Cs2LiScCl6 [Fm-3m] / SevenNet-l3i5 (machine-learned potential) / ΔHf: -2.10 eV atom⁻¹